DFT results

| compound | space group | functional | result | experiment |
|---|---|---|---|---|
| TlLaCd₂S₄ | R3̄m | r²SCAN+rVV10 | density 5.34 g/cm³; energy above competing phases 47 meV/atom; cohesive energy 3.91 eV/atom | - |
| FeCrO₃ | R3̄ | r²SCAN | net magnetic moment 0.0 μB/atom | - |
| TlAlTi₃O₈ | R3̄m | r²SCAN+rVV10 | density 4.23 g/cm³; energy above competing phases 144 meV/atom; cohesive energy 6.30 eV/atom | - |
| CaAgBi | P6₃mc | r²SCAN+rVV10 | net magnetic moment 0.0 μB/atom | - |
| Li₂AgF₄ | C2/c | r²SCAN | net magnetic moment 0.0 μB/atom | - |
| CsPF6 | P63/mmc | r²SCAN0 | net magnetic moment 0.0 μB/atom | - |
| Na₂PdC₂ | P3̄m1 | r²SCAN | volume 18 Å³/atom | - |
| ZrCuZn | P4122 | r²SCAN | formation energy -0.2 eV/atom | - |
| Co3CrI8 | C2/m | r²SCAN+U+rVV10 | net magnetic moment 0.0 μB/atom | - |
| Cs₅SeI₃ | P6₃/mcm | HSE | theoretical least direct gap 2.21 eV | - |
| YbTaON₂ | Pnma | r²SCAN | formation energy -2.0 eV/atom | - |
| CuGa5S4 | I-4 | r²SCAN | formation energy -0.5 eV/atom | - |
| alpha-Fe2O3 | R-3c | r²SCAN linear response, Monte Carlo | Néel temperature by linear response 1043 K | Néel temperature = 963 K (α, corundum, canted antiferromagnet) |
| Mn₂NiPd₇ | Cmmm | GGA-PBE | net magnetic moment 1.0 μB/atom | - |
| TiMn₂ | P6₃/mmc | GGA-PBE | net magnetic moment 0.0 μB/atom | - |
| AgBI₄ | Cc | r²SCAN | formation energy -0.1 eV/atom | - |